harmonic transition-state theory on rev-vdW-DF2 run on the reaction Rh(cod)(Cp)* → Rh(cyclo[CCHCHCHCH])(cod)* + H* on Rh(211) precovered with 7.3 CO per nm², 1.78 nm² cell, cod: 1,5-cyclooctadiene (remark: this method missed its lab check on clean surfaces' barriers; may be too fast, as any rise to the separated fragments isn't counted) finished: base-10 logarithm of the reaction probability per incident gas molecule at 300 °C, if not blocked by the layer = 0.0
harmonic transition-state theory on r²SCAN+rVV10//rev-vdW-DF2 run on decomposition of CH3CH2OH* to CH3CH2O* + H* on the (110) surface of molybdenum precovered with ethylbenzene at 1.7 molecules per square nanometer, 1.75 nm² cell, PhEt: ethylbenzene (remark: the same calculation in rev-vdW-DF2 missed its lab check on clean surfaces' barriers; the search may have missed a lower arrangement of the layer; any barrier to entering the layer is left out) finished: base-10 logarithm of the reaction probability per incident gas molecule at 300 °C, if not blocked by the layer = 0.0
harmonic transition-state theory on rev-vdW-DF2 run on elementary step Ir(CH2CHCH2)(CO)3* → Ir(CH2CHCH)(CO)3* + H* on H-covered Ir(211) with 5.5 preadsorbed H atoms per nm², slab area 1.82 × 10⁻¹⁴ cm² per cell (remark: this method missed its lab check on clean surfaces' barriers; may be too fast, as any rise to the separated fragments isn't counted) finished: base-10 logarithm of the reaction probability per incident gas molecule at 300 °C, if not blocked by the layer = 0.0
harmonic transition-state theory on rev-vdW-DF2 run on the reaction SiH3CH3* → CH3* + SiH3* on Ru/Si-terminated CsCl-type RuSi(110) precovered with 13.4 O per nm², 0.97 nm² cell (remark: this method missed its lab check on clean surfaces' barriers; the layer has a lower arrangement that the search missed; the surface itself rearranges; counts from the reactant's rearranged layer; the top may be too high, as its layer is in a higher form than the reactant's; may include a further rebuilding of the surface) finished: base-10 logarithm of the reaction probability per incident gas molecule at 300 °C, if not blocked by the layer = -35.7
harmonic transition-state theory on rev-vdW-DF2 run on the reaction Co(CH2CHCH2)(CO)3* → Co(CO)3* + CH2CHCH2* on Co/Si-terminated CoSi(100) precovered with 2.6 CH2CHCH2 per nm², 1.56 nm² cell (remark: this method missed its lab check on clean surfaces' barriers; any barrier to entering the layer is left out; may be too fast, as any rise to the separated fragments isn't counted) finished: base-10 logarithm of the reaction probability per incident gas molecule at 300 °C, if not blocked by the layer = -3.4
harmonic transition-state theory on rev-vdW-DF2 run on N2O* dissociation to NO* + N* on C2H5/Ru(0001) with 4.9 C2H5 species/nm², slab area 1.02 × 10⁻¹⁴ cm² per cell (remark: this method missed its lab check on clean surfaces' barriers; the layer has a lower arrangement that the search missed; the layer rearranges into a higher form than its reference, and a lower one may exist; the search may have missed a lower arrangement of the layer; any barrier to entering the layer is left out) finished: base-10 logarithm of the reaction probability per incident gas molecule at 300 °C, if not blocked by the layer = 0.0
harmonic transition-state theory on optB88-vdW//rev-vdW-DF2 run on the reaction Ni(CH2CHCH2)2* → Ni(CH2CHCH2)(CH2CHCH)* + H* on Ni-terminated δ-Ni2Si(100) (axes b < a < c) precovered with 22.9 Ni per nm², 1.05 nm² cell (remark: the same calculation in rev-vdW-DF2 missed its lab check on clean surfaces' barriers; the program warned about an electronic state; may be too fast, as any rise to the separated fragments isn't counted) finished: base-10 logarithm of the reactive sticking coefficient at 300 °C = 0.0
harmonic transition-state theory on r²SCAN+rVV10//rev-vdW-DF2 run on bond scission in NbBr5* yielding NbBr4* + Br* on Si-terminated NbSi2(10-12) after adsorption of an additional 13.7 Si atoms nm⁻², slab area 1.53 × 10⁻¹⁴ cm² per cell (remark: the same calculation in rev-vdW-DF2 missed its lab check on clean surfaces' barriers; the layer has a lower arrangement that the search missed; the barrier may be too high, as the path starts above the reactants' lowest state; the surface itself rearranges; may be too fast, as any rise to the separated fragments isn't counted) finished: base-10 logarithm of the reactive sticking coefficient at 300 °C = 0.0
harmonic transition-state theory on rev-vdW-DF2 run on reaction Ti(N(CH3)2)2Cl2* → Ti(N(CH3)2)2Cl* + Cl* on Si-terminated C54-TiSi2(111) precovered with 8.8 Cl per nm², slab area 1.36 × 10⁻¹⁴ cm² per cell (remark: this method missed its lab check on clean surfaces' barriers; the barrier may be too high, as the path starts above the reactants' lowest state; the saddle has no imaginary mode on a rigid slab; the surface itself rearranges; counts from the reactant's rearranged layer; the top may be too high, as its layer is in a higher form than the reactant's; the search may have missed a lower arrangement of the layer; may include a further rebuilding of the surface; may be too fast, as any rise to the separated fragments isn't counted) finished: base-10 logarithm of the reaction probability per incident gas molecule at 300 °C, if not blocked by the layer = -18.2
harmonic transition-state theory on RPBE//rev-vdW-DF2 run on Ti(CH3)Cl3* → TiCl3* + CH3* on Al-terminated Al3Ti(110) with 7.1 CH3 nm⁻² preadsorbed, slab area 1.4 × 10⁻¹⁴ cm² per cell (remark: the layer has a lower arrangement that the search missed; the saddle has no imaginary mode on a rigid slab; the program warned about an electronic state; the search may have missed a lower arrangement of the layer; the layer is metastable; a lower path may have been missed; may be too fast, as any rise to the separated fragments isn't counted) finished: base-10 logarithm of the reaction probability per incident gas molecule at 300 °C, if not blocked by the layer = -24.7
harmonic transition-state theory on r²SCAN+rVV10//rev-vdW-DF2 run on dissociation of WO2* into WO* and O* on the Si-terminated (112) surface of tetragonal WSi2 precovered with 12.1 O atoms/nm², slab area 1.24 × 10⁻¹⁴ cm² per cell (remark: the same calculation in rev-vdW-DF2 missed its lab check on clean surfaces' barriers; the surface itself rearranges; the layer rearranges into a higher form than its reference, and a lower one may exist; may include a further rebuilding of the surface; any barrier to entering the layer is left out; no saddle, and the path may rise further) finished: base-10 logarithm of the reaction probability per incident gas molecule at 300 °C, if not blocked by the layer = 0.0
harmonic transition-state theory on optB88-vdW//rev-vdW-DF2 run on surface reaction SiH2I2* → SiH2I* + I* on silicon-terminated TaSi2(10-12) precovered with 7.9 CH3/nm², slab area 1.53 × 10⁻¹⁴ cm² per cell (remark: the same calculation in rev-vdW-DF2 missed its lab check on clean surfaces' barriers; the layer has a lower arrangement that the search missed; the surface itself rearranges; a lower path, on which other bonds change too, may exist; the barrier may be too low, as DFT didn't follow the whole path) finished: base-10 logarithm of the reaction probability per incident gas molecule at 300 °C, if not blocked by the layer = -17.8